First-principles data

When Ni2Sb3 (space group R-3c, rhombohedral) is calculated with r2SCAN, the nearest neighbours (Ni–Sb) is 2.53 Å. We ran r²SCAN+U on K3CeCl6 (space group R-3, rhombohedral) and found that its nearest neighbours (Ce–Cl) is 2.77 Å and its nearest neighbours (K–Cl) is 3.11 Å. When PaO(OH)Se (space group P21/m) is calculated with r2SCAN, the nearest neighbours (O–H) is 0.97 Å, the nearest neighbours (Pa–O) is 2.22 Å and the nearest neighbours (H–Se) is 2.60 Å. When Co3NbO8 (space group Cc, monoclinic) is calculated with r²SCAN+U, the nearest neighbours (Co–O) is 1.83 Å and the nearest neighbours (Nb–O) is 1.87 Å. We ran r2SCAN on CrPt2Zn (space group I4/mmm, tetragonal) and found that its nearest neighbours (Cr–Pt) is 2.70 Å and its nearest neighbours (Pt–Zn) is 2.70 Å. We ran r2SCAN on YNi2Si2 (space group P4/nmm, tetragonal) and found that its nearest neighbours (Ni–Si) is 2.30 Å and its nearest neighbours (Y–Si) is 3.01 Å. We ran r²SCAN+rVV10 on C10H11F3O2S (space group P21, monoclinic) and found that its nearest neighbours (H–O) is 0.98 Å, its nearest neighbours (C–H) is 1.08 Å, its nearest neighbours (C–F) is 1.34 Å, its nearest neighbours (C–C) is 1.39 Å and its nearest neighbours (O–S) is 1.51 Å. We ran r2SCAN on BaPd3In (space group Imma, orthorhombic) and found that its nearest neighbours (Pd–In) is 2.66 Å, its nearest neighbours (Pd–Pd) is 2.71 Å and its nearest neighbours (Ba–Pd) is 3.37 Å. We ran r2SCAN on Mg2RhPt5 (space group Pbam) and found that its nearest neighbours (Mg–Pt) is 2.75 Å, its nearest neighbours (Rh–Pt) is 2.75 Å and its nearest neighbours (Pt–Pt) is 2.76 Å. When K4Sc3US8 (space group R-3m, rhombohedral) is calculated with r2SCAN, the nearest neighbours (Sc–S) is 2.64 Å, the nearest neighbours (U–S) is 2.76 Å and the nearest neighbours (K–S) is 3.08 Å. We ran r²SCAN+rVV10 on Na2CuHgCl6 (space group P1, triclinic) and found that its nearest neighbours (Cu–Cl) is 2.28 Å, its nearest neighbours (Hg–Cl) is 2.38 Å and its nearest neighbours (Na–Cl) is 2.68 Å. When ScAgGe2 (space group P4/mmm) is calculated with r2SCAN, the nearest neighbours (Ag–Ge) is 2.90 Å and the nearest neighbours (Sc–Ge) is 2.90 Å. When Cu5Au2Zn (space group I4/mmm, tetragonal) is calculated with r2SCAN, the nearest neighbours (Cu–Cu) is 2.50 Å, the nearest neighbours (Cu–Zn) is 2.50 Å and the nearest neighbours (Cu–Au) is 2.66 Å. When RbCaNdCl6 (space group P-31c, trigonal) is calculated with r²SCAN+rVV10, the nearest neighbours (Ca–Cl) is 2.73 Å, the nearest neighbours (Nd–Cl) is 2.74 Å and the nearest neighbours (Rb–Cl) is 3.25 Å. When ordered Cs0.5Na0.5SnBr3 (space group R3, rhombohedral) is calculated with r²SCAN+rVV10, the nearest neighbours (Sn–Br) is 2.77 Å, the nearest neighbours (Na–Br) is 3.01 Å and the nearest neighbours (Cs–Br) is 3.56 Å. We ran r2SCAN on YCoAg (space group Cmcm, orthorhombic) and found that its nearest neighbours (Co–Co) is 2.19 Å, its nearest neighbours (Co–Ag) is 2.80 Å and its nearest neighbours (Y–Co) is 2.91 Å. We ran r²SCAN+U on KHgCrF6 (space group P-31c, trigonal) and found that its nearest neighbours (Cr–F) is 1.92 Å, its nearest neighbours (Hg–F) is 2.32 Å and its nearest neighbours (K–F) is 2.65 Å. When Rb2PuBr2Cl4 (space group C2/m, monoclinic) is calculated with r²SCAN+rVV10, the nearest neighbours (Pu–Cl) is 2.59 Å, the nearest neighbours (Pu–Br) is 2.76 Å and the nearest neighbours (Rb–Cl) is 3.41 Å. When Rb2Pd2NpSe4 (space group C2/m, monoclinic) is calculated with r²SCAN+rVV10, the nearest neighbours (Pd–Se) is 2.48 Å, the nearest neighbours (Np–Se) is 2.84 Å and the nearest neighbours (Rb–Se) is 3.45 Å. When CrRu (space group P63/mmc, hexagonal) is calculated with r2SCAN, the nearest neighbours (Cr–Cr) is 2.19 Å, the nearest neighbours (Cr–Ru) is 2.44 Å and the nearest neighbours (Ru–Ru) is 2.76 Å. When Ba2ZnF6 (space group Cmce, orthorhombic) is calculated with r2SCAN, the nearest neighbours (Zn–F) is 1.93 Å and the nearest neighbours (Ba–F) is 2.60 Å. We ran r2SCAN on CaMg3 (space group Cmcm, orthorhombic) and found that its nearest neighbours (Mg–Mg) is 3.24 Å and its nearest neighbours (Ca–Mg) is 3.36 Å. When VMo7 (space group P4/mmm, tetragonal) is calculated with r2SCAN, the nearest neighbours (Mo–Mo) is 2.70 Å and the nearest neighbours (V–Mo) is 2.70 Å. We ran r2SCAN on SmCu2Ge2 (space group I4/mmm) and found that its nearest neighbours (Cu–Ge) is 2.43 Å and its nearest neighbours (Sm–Ge) is 3.15 Å. When Sr3CaRh (space group Ima2, orthorhombic) is calculated with r2SCAN, the nearest neighbours (Ca–Rh) is 2.80 Å and the nearest neighbours (Sr–Rh) is 2.92 Å. We ran r2SCAN on BaLaPd2P2 (space group P-3m1, trigonal) and found that its nearest neighbours (Pd–P) is 2.45 Å, its nearest neighbours (La–P) is 3.15 Å and its nearest neighbours (Ba–Pd) is 3.38 Å. When CaHfPt (space group P4/nmm, tetragonal) is calculated with r2SCAN, the nearest neighbours (Hf–Pt) is 2.67 Å and the nearest neighbours (Ca–Pt) is 3.09 Å. We ran r2SCAN on ZrRu2RhB (space group P4/mmm, tetragonal) and found that its nearest neighbours (Rh–B) is 2.03 Å, its nearest neighbours (Ru–B) is 2.06 Å and its nearest neighbours (Zr–Ru) is 2.89 Å. We ran r2SCAN on BaCu2Au3 (space group P6/mmm) and found that its nearest neighbours (Cu–Au) is 2.64 Å and its nearest neighbours (Ba–Cu) is 3.37 Å. When PbCrAsO6 (space group P312, trigonal) is calculated with r²SCAN+U, the nearest neighbours (As–O) is 1.83 Å, the nearest neighbours (Cr–O) is 1.86 Å and the nearest neighbours (Pb–O) is 2.52 Å. When Sr2Au4Ga3Ge (space group P-4m2, tetragonal) is calculated with r2SCAN, the nearest neighbours (Au–Ga) is 2.57 Å, the nearest neighbours (Au–Ge) is 2.64 Å and the nearest neighbours (Sr–Au) is 3.43 Å. We ran r2SCAN on Hf5ZrRu4 (space group P4/mmm) and found that its nearest neighbours (Hf–Ru) is 2.79 Å and its nearest neighbours (Hf–Zr) is 3.12 Å.